Task: estimate the r2SCAN result for orthorhombic SrLa3Te4 [#65].
Answer: computed band gap 0.0 eV

Task: estimate the HSE06+D3(BJ) result for monoclinic S [#14] ((010) in-plane biaxial strain of +2%, no out-of-plane cell relaxation).
Answer: computed band gap 3.4 eV
In the lab, unstrained S (native sulfur, Fddd) shows a band gap of 2.6 eV (approximate).